compound, system, method, remark, result
erbium impurity on the Ti site at the C49 TiSi2(010)/Si0.5Ge0.5(001) interface, 1.62×10¹⁴/cm², r²SCAN, an idealized interface; this method failed its lab check, "interface segregation energy relative to bulk C49-TiSi2 -1.23 eV; electron barrier change due to interface doping, Φ_Bn(doped) − Φ_Bn(clean) -0.07 eV"
TaN(10-11) (P-62m)/Cu3TaSe4(110), -, r²SCAN+rVV10, this method failed a lab check: work of separation, ideal work of separation 1.27 J/m2
crystalline Cr3Ir/a-Al2O3, -, r²SCAN, a learned potential made the glass, vacuum work function of the separated metal slab 4.708 eV; unrelaxed W_sep 2.616 J/m2
Ga3Co on amorphous Al2O3, -, r²SCAN with HSE06 band edges, a learned potential made the glass; doubtful, hole barrier height 4.24 eV